Sc6Te3SeS2 (space group C2/m) was studied in LDA, where its electronic density of states near the Fermi level (within about 0.4 eV) equals 0.506 states/eV per atom.
Within AM05, YB (space group R-3m) is found to have an electronic density of states near the Fermi level (within about 0.4 eV) of 0.735 states/eV per atom.